Simulation summary

Crystal	Space group	Theory	Result
orthorhombic Ca2Pd3As5 (calcium palladium arsenide)	Ibam, no. 72	r2SCAN	Ca 3d partial density of states at the Fermi level per eV per Ca atom 0.16; Pd 4d partial density of states at the Fermi level per eV per Pd atom 0.34; As 4s partial density of states at the Fermi level per eV per As atom 0.061; As 4p partial density of states at the Fermi level per eV per As atom 0.43
SrMgZn	P21/c	r2SCAN	formation energy per atom -0.15 eV atom⁻¹